compound & system & method & remark & result \\
\hline
bare W(110) & C atom (in C2H5O; bonded to 2 H, O and C) of reacted Si(OEt)4 (split into C6H15O3Si (on W) and C2H5O (on W)), coverage 0.88 per nm² & PBEsol ΔSCF on r2SCAN+rVV10 geometries & its lab check passed, but had no case like this; other products may be lower & C 1s core-electron binding energy (CEBE) from E_F on a scale anchored to one measured line 286.31 eV \\
bare α-Al2O3(0001) & C atom (bonded to 3 H and C; one of 4 alike) of intact adsorbed Si(OEt)4, coverage 0.73 per nm² & r2SCAN ΔSCF on r2SCAN+rVV10 geometries & its lab check passed, but had no case like this & BE(C 1s) relative to E_vac of the surface prior to adsorption (single-line experimental calibration) 291.11 eV \\
Mo(110), with half a layer of O in threefold hollows (2×1) & C atom (in C2H5S; bonded to 3 H and C) of reacted EtSH (split into C2H5S (on Mo) and H (on Mo)), coverage 0.89 per nm² & r2SCAN ΔSCF on r2SCAN+rVV10 geometries & its lab check passed, but had no case like this; other products may be lower; the hole is probably overscreened in this small cell & C 1s core-electron binding energy (CEBE) from E_F on a scale anchored to one measured line 284.96 eV \\
gaseous isopropylamine (iPrNH2) & C atom (bonded to 3 H and C; one of 2 alike), free molecule & r2SCAN ΔSCF on r2SCAN+rVV10 geometries & - & E_B(C 1s) (E_vac = 0, calibrated to one experimental line) 290.44 eV; ΔE_B(C 1s) relative to C bound to 4 H in CH₄(g) -0.40 eV; ΔBE_initial(C 1s) vs. C bonded to 4 H in CH₄(g) 0.14 eV; core-hole screening part of the C 1s CLS relative to C coordinated to 4 H in an isolated CH₄ molecule -0.54 eV \\
bare amorphous InGaZnO4 & C atom (in C6H16NSi; bonded to H, 2 C and N; one of 2 alike) of reacted SiH3(NiPr2) (split into C6H16NSi (on Ga and O) and H (on Zn)), coverage 0.86 per nm² & HSE06 ΔSCF on r2SCAN+rVV10 geometries & its lab check passed, but had no case like this; one small patch, and a learned potential made the glass; other products may be lower & BE(C 1s) relative to E_vac of the surface prior to adsorption (single-line experimental calibration) 292.18 eV \\
fluorinated monoclinic HfO2(-111), with 18.3 F per nm² & C atom (bonded to 3 H and N; one of 2 alike) of intact adsorbed SiMe3(NMe2), coverage 0.76 per nm² & PBEsol ΔSCF on r2SCAN+rVV10 geometries & its lab check passed, but had no case like this; the surface is metastable, as it has a lower form; a bond of the surface opens & BE(C 1s) relative to E_vac of the surface prior to adsorption (single-line experimental calibration) 292.57 eV \\
clean Si-Co-Si trilayer-terminated CoSi₂(111) & C atom (bonded to 2 O and C) of intact adsorbed EtCOOH, coverage 0.91 × 10¹⁴ cm⁻² & RPBE ΔSCF on r2SCAN+rVV10 geometries & its lab check passed, but had no case like this; at best metastable, as a reacted form is lower & C 1s core-electron binding energy (CEBE) from E_F on a scale anchored to one measured line 287.41 eV \\
NH₂- and NH-covered beta-phase Si₃N₄(0001) (6.0 and 6.0 per nm², respectively) & C atom (in C2H7NSi; bonded to 3 H and N; one of 2 alike) of the adsorbed product of the step N-H* + N-SiH(NMe2)2* → (N)2SiH(NMe2)* + HNMe2 (earlier: SiH(NMe2)3 binds at N-H and loses NMe2 as HNMe2), coverage 0.67 × 10¹⁴ cm⁻² & r2SCAN ΔSCF on r2SCAN+rVV10 geometries & its lab check passed, but had no case like this; the product may have lower forms & BE(C 1s) relative to E_vac of the surface prior to adsorption (single-line experimental calibration) 289.94 eV \\
clean Ru(0001) & C atom (in CH3S; bonded to 3 H and S) of reacted MeSH (split into CH3S (on Ru) and H (on Ru)), coverage 0.99 × 10¹⁴ cm⁻² & r2SCAN ΔSCF on r2SCAN+rVV10 geometries & its lab check passed, but had no case like this; other products may be lower & C 1s core-electron binding energy (CEBE) from E_F on a scale anchored to one measured line 284.88 eV \\
bare (100)-oriented silicon surface with asymmetric dimers in a primitive (2×2) pattern & C atom (in C4F6, which has no bond to the surface; bonded to 2 F and 2 C; one of 2 alike) of reacted octafluorocyclobutane (split into C4F6 (with no bond to the surface) and 2 × F (on Si)), coverage 0.85 × 10¹⁴ cm⁻² & PBEsol ΔSCF on r2SCAN+rVV10 geometries & its lab check passed, but had no case like this; other products may be lower & BE(C 1s) relative to E_vac of the surface prior to adsorption (single-line experimental calibration) 295.68 eV \\
bare RuAl(110) & C atom (bonded to 3 H and C) of intact adsorbed HNEtMe, coverage 1.00 per nm² & RPBE ΔSCF on r2SCAN+rVV10 geometries & its lab check passed, but had no case like this & C 1s core-electron binding energy (CEBE) from E_F on a scale anchored to one measured line 284.89 eV \\
clean Al(111) & C atom (in C8H10O2Ru; bonded to 2 H, C and Ru; one of 2 alike) of the adsorbed product of the step Ru(dmbd)(CO)3 → Ru(dmbd)(CO)2* + CO* (dmbd = 2,3-dimethylbutadiene), coverage 0.91 × 10¹⁴ cm⁻² & r2SCAN ΔSCF on r2SCAN+rVV10 geometries & its lab check passed, but had no case like this; the product may have lower forms & C 1s core-electron binding energy (CEBE) from E_F on a scale anchored to one measured line 284.21 eV \\
bare NiSi(010), in the setting Pnma, whose b is the shortest axis & C atom (bonded to 3 F and C) of intact adsorbed CF3COOH, coverage 0.89 per nm² & PBEsol ΔSCF on r2SCAN+rVV10 geometries & its lab check passed, but had no case like this; the thin slab distorts; the surface is metastable, as it has a lower form; at best metastable, as a reacted form is lower & C 1s core-electron binding energy (CEBE) from E_F on a scale anchored to one measured line 291.54 eV \\
amorphous SiO2 with 4.1 OH per nm² & C atom (in a molecule with no bond to the surface; bonded to 3 H and C) of intact adsorbed EtSH, coverage 0.69 per nm² & HSE06 ΔSCF on r2SCAN+rVV10 geometries & its lab check passed, but had no case like this; one small patch, and a learned potential made the glass; the surface is metastable, as it has a lower form & BE(C 1s) relative to E_vac of the surface prior to adsorption (single-line experimental calibration) 290.09 eV \\
gaseous carbon tetrachloride (CCl4) & C atom (bonded to 4 Cl), free molecule & RPBE ΔSCF on r2SCAN+rVV10 geometries & - & E_B(C 1s) (E_vac = 0, calibrated to one experimental line) 296.38 eV; ΔE_B(C 1s) relative to C bound to 4 H in CH₄(g) 5.54 eV \\
clean Ir(111) & C atom (in C4H13NSi2; bonded to 3 H and Si; one of 4 alike) of reacted SiMe3(NHSiMe3) (split into C4H13NSi2 (on Ir) and 2 × CH3 (on Ir)), coverage 0.98 × 10¹⁴ cm⁻² & r2SCAN ΔSCF on r2SCAN+rVV10 geometries & its lab check passed, but had no case like this; other products may be lower; a charge-transfer final state, so the main line may lie higher & C 1s core-electron binding energy (CEBE) from E_F on a scale anchored to one measured line 284.03 eV \\
gaseous (2,4-dimethylpentadienyl)(ethylcyclopentadienyl)ruthenium (Ru(EtCp)(dmpd)) & C atom (bonded to H, 2 C and Ru; C-C 1.43 Å, C-Ru 2.18 Å), free molecule & r2SCAN ΔSCF on r2SCAN+rVV10 geometries & its lab check passed, but lacked some of these elements & E_B(C 1s) (E_vac = 0, calibrated to one experimental line) 289.97 eV; ΔE_B(C 1s) relative to C bound to 4 H in CH₄(g) -0.87 eV; ΔBE_initial(C 1s) vs. C bonded to 4 H in CH₄(g) 0.99 eV; core-hole screening part of the C 1s CLS relative to C coordinated to 4 H in an isolated CH₄ molecule -1.86 eV \\
gaseous (cyclopentadienyl)tris(dimethylamido)hafnium (HfCp(NMe2)3) & C atom (bonded to 3 H and N; one of 6 alike), isolated molecule & r2SCAN ΔSCF on r2SCAN+rVV10 geometries & its lab check passed, but lacked some of these elements & E_B(C 1s) (E_vac = 0, calibrated to one experimental line) 290.74 eV; ΔE_B(C 1s) relative to C bound to 4 H in CH₄(g) -0.10 eV; ΔBE_initial(C 1s) vs. C bonded to 4 H in CH₄(g) 0.88 eV; core-hole screening part of the C 1s CLS relative to C coordinated to 4 H in an isolated CH₄ molecule -0.98 eV \\
gaseous (tert-butylimido)tris(diethylamido)tantalum (Ta(NtBu)(NEt2)3) & C atom (bonded to 3 H and C; C-C 1.52 Å; one of 6 alike), free molecule & PBEsol ΔSCF on r2SCAN+rVV10 geometries & its lab check passed, but lacked some of these elements & E_B(C 1s) (E_vac = 0, calibrated to one experimental line) 290.02 eV; ΔE_B(C 1s) relative to C bound to 4 H in CH₄(g) -0.82 eV \\
clean AlN(10-10) slab & C atom (in C5H7O2; bonded to 3 H and C; C-C 1.49 Å) of reacted acetylacetone (enol) (split into C5H7O2 (on Al and N) and H (on N)), coverage 1.08 × 10¹⁴ cm⁻² & HSE06 ΔSCF on r2SCAN+rVV10 geometries & its lab check passed, but had no case like this; other products may be lower & BE(C 1s) relative to E_vac of the surface prior to adsorption (single-line experimental calibration) 289.52 eV \\
gaseous dicarbonyl(cyclopentadienyl)(ethyl)ruthenium (RuCpEt(CO)2) & C atom (bonded to H, 2 C and Ru; one of 5 alike), free molecule & r2SCAN ΔSCF on r2SCAN+rVV10 geometries & its lab check passed, but lacked some of these elements & E_B(C 1s) (E_vac = 0, calibrated to one experimental line) 290.77 eV; ΔE_B(C 1s) relative to C bound to 4 H in CH₄(g) -0.07 eV; ΔBE_initial(C 1s) vs. C bonded to 4 H in CH₄(g) 1.66 eV; core-hole screening part of the C 1s CLS relative to C coordinated to 4 H in an isolated CH₄ molecule -1.73 eV \\
bare Pt(111) & C atom (in C8H10O2Ru; bonded to O and Ru, and to Pt of the surface; one of 2 alike) of the adsorbed product of the step Ru(dmbd)(CO)3 → Ru(dmbd)(CO)2* + CO* (dmbd = 2,3-dimethylbutadiene), coverage 0.94 per nm² & PBEsol ΔSCF on r2SCAN+rVV10 geometries & its lab check passed, but had no case like this; the program warned about the relaxation's electronic state; the product may have lower forms & C 1s core-electron binding energy (CEBE) from E_F on a scale anchored to one measured line 285.89 eV \\
gaseous cyclopentadiene (CpH) & C atom (bonded to H and 2 C; C-C 1.35 to 1.49 Å; one of 2 alike), free molecule & PBEsol ΔSCF on r2SCAN+rVV10 geometries & - & E_B(C 1s) (E_vac = 0, calibrated to one experimental line) 290.15 eV; ΔE_B(C 1s) relative to C bound to 4 H in CH₄(g) -0.69 eV \\
hexagonal La₂O₃(0001) hydroxylated to 10.0 OH groups/nm² & C atom (in C2H5S; bonded to 3 H and C) of the adsorbed product of the step OH* + EtSH → SEt* + H2O, coverage 0.83 × 10¹⁴ cm⁻² & r2SCAN ΔSCF on r2SCAN+rVV10 geometries & its lab check passed, but had no case like this; one of several forms of this termination; the surface is metastable, as it has a lower form; the product may have lower forms; a little less sure, as it converged slowly & BE(C 1s) relative to E_vac of the surface prior to adsorption (single-line experimental calibration) 289.25 eV \\
hydroxylated monoclinic ZrO₂(-111) surface (4.5 bridging OH/nm²) & C atom (in C6H6N; bonded to N and 2 C) of the adsorbed product of the step OH* + aniline → NHPh* + H2O, coverage 0.75 × 10¹⁴ cm⁻² & PBEsol ΔSCF on r2SCAN+rVV10 geometries & its lab check passed, but had no case like this; the product may have lower forms & BE(C 1s) relative to E_vac of the surface prior to adsorption (single-line experimental calibration) 290.02 eV \\
gaseous (tert-butylimido)tris(diethylamido)niobium (Nb(NtBu)(NEt2)3) & C atom (bonded to N and 3 C), free molecule & RPBE ΔSCF on r2SCAN+rVV10 geometries & its lab check passed, but lacked some of these elements & E_B(C 1s) (E_vac = 0, calibrated to one experimental line) 290.75 eV; ΔE_B(C 1s) relative to C bound to 4 H in CH₄(g) -0.09 eV \\
gaseous ethoxytrimethylsilane (SiMe3(OEt)) & C atom (bonded to 3 H and C), free molecule & r2SCAN ΔSCF on r2SCAN+rVV10 geometries & - & E_B(C 1s) (E_vac = 0, calibrated to one experimental line) 290.51 eV; ΔE_B(C 1s) relative to C bound to 4 H in CH₄(g) -0.33 eV; ΔBE_initial(C 1s) vs. C bonded to 4 H in CH₄(g) 0.20 eV; core-hole screening part of the C 1s CLS relative to C coordinated to 4 H in an isolated CH₄ molecule -0.53 eV \\
clean (001)-oriented C54 TiSi₂ surface & C atom (bonded to 2 O and C, and to Si of the surface) of intact adsorbed acetic acid, coverage 0.64 × 10¹⁴ cm⁻² & RPBE ΔSCF on r2SCAN+rVV10 geometries & its lab check passed, but had no case like this; the thin slab distorts; the surface is metastable, as it has a lower form & C 1s core-electron binding energy (CEBE) from E_F on a scale anchored to one measured line 287.18 eV \\
bare GaAs(110) & C atom (in C2H6In; bonded to 3 H and In; one of 2 alike) of reacted InMe3 (split into C2H6In (on As) and CH3 (on Ga)), coverage 0.74 per nm² & r2SCAN ΔSCF on r2SCAN+rVV10 geometries & its lab check passed, but had no case like this; other products may be lower & BE(C 1s) relative to E_vac of the surface prior to adsorption (single-line experimental calibration) 288.58 eV \\
gaseous tetramethylsilane (SiMe4) & C atom (bonded to 3 H and Si; one of 4 alike), free molecule & PBEsol ΔSCF on r2SCAN+rVV10 geometries & - & E_B(C 1s) (E_vac = 0, calibrated to one experimental line) 289.80 eV; ΔE_B(C 1s) relative to C bound to 4 H in CH₄(g) -1.04 eV \\
gaseous (1,5-cyclooctadiene)(ethylcyclopentadienyl)iridium (Ir(EtCp)(cod)) & C atom (bonded to H, 2 C and Ir; C-C 1.42 to 1.44 Å, C-Ir 2.28 Å; one of 2 alike), isolated molecule & r2SCAN ΔSCF on r2SCAN+rVV10 geometries & its lab check passed, but lacked some of these elements & E_B(C 1s) (E_vac = 0, calibrated to one experimental line) 289.95 eV; ΔE_B(C 1s) relative to C bound to 4 H in CH₄(g) -0.89 eV; ΔBE_initial(C 1s) vs. C bonded to 4 H in CH₄(g) 1.05 eV; core-hole screening part of the C 1s CLS relative to C coordinated to 4 H in an isolated CH₄ molecule -1.94 eV \\
bare diamond(100), with symmetric dimers (2×1) & surface C atom (bonded to 4 C; 0.7 Å below the surface's top heavy atom; one of 16 alike) & PBEsol ΔSCF on r2SCAN+rVV10 geometries & - & E_B(C 1s) (E_vac = 0, calibrated to one experimental line) 291.00 eV; ΔBE(C 1s) vs. the substrate peak -0.06 eV \\